Calculated properties

chalcopyrite cadmium tin phosphide
functional: derived from a calculation of effective masses (r2SCAN on HSE06+D3's structure, without spin-orbit coupling)
contrast between the preferred directions of electrons and holes with the r2SCAN functional: 1.3